Calculated properties

PBEsol+DMFT at 600 K with a fixed double counting run on LiCo2O4 (C2/c), double counting: fixed, bands: pbesol, kelvin: 600 finished: magnetic ions' share of the states at the poorer edge of the gap by DMFT, taken as 0 if there is no gap or a wide band sets it = 0.00 %